First-principles data

Crystal  Space group  Case  Method  Phonon frequency at 50% of cumulative κ_lat (grain size 100 nm) [cm⁻¹]  Phonon frequency at 90% of cumulative κ_lat (grain size 100 nm) [cm⁻¹]
PSe  #12  absolute temperature 300 K  r2SCAN+rVV10  78  150
NbCrBiO6  #35  absolute temperature 600 K  r2SCAN+U  80  360
MnBaS2  #63  absolute temperature 300 K  r2SCAN+rVV10  72  187
CdLu2S4 thiospinel  -  absolute temperature 300 K  r²SCAN  46  114
double perovskite TiMnLa2O6  -  absolute temperature 600 K  r2SCAN+U  58  226
Mg2BaSb2  #164  absolute temperature 300 K  r2SCAN+rVV10  63  98
PbMn2SnO8  Cmmm  at 600 K  r2SCAN+U  120  359
CoZnSr3O6  #15  absolute temperature 300 K  r2SCAN+U  75  223
PtRb2C2  #164  absolute temperature 600 K  r²SCAN  91  437
PdP3O9  #2  absolute temperature 600 K  r²SCAN  70  451
Mo2TeSeS2  #156  absolute temperature 300 K  r2SCAN+rVV10  102  163
BaCdP2O7  P-1  at 300 K  r²SCAN  56  450
Na2Ge3P3  #12  absolute temperature 300 K  r²SCAN  56  150
orthorhombic bismuth chromite  -  absolute temperature 300 K  r2SCAN+U  104  363
FeOCl-type titanium nitride bromide  -  absolute temperature 600 K  r2SCAN+rVV10  118  529
AlZn2CuSe4  #121  absolute temperature 300 K  r²SCAN  51  110
Rb2GeSi3O9  #176  absolute temperature 300 K  r²SCAN  94  333
GeAsP  #4  absolute temperature 300 K  r2SCAN+rVV10  59  124
K3TmP2O8  #11  absolute temperature 300 K  r²SCAN  55  210
GaRuFeTa  #216  absolute temperature 600 K  r²SCAN  114  220
TlSe-type InKS2  -  absolute temperature 300 K  r²SCAN  60  133
Sr2PN3  #64  absolute temperature 600 K  r²SCAN  78  476
Cs2UO2Cl4 (caesium uranyl chloride)  #12  absolute temperature 300 K  r2SCAN+rVV10  29  246
K3B6O10Cl (KBOC)  #160  absolute temperature 600 K  r²SCAN  143  800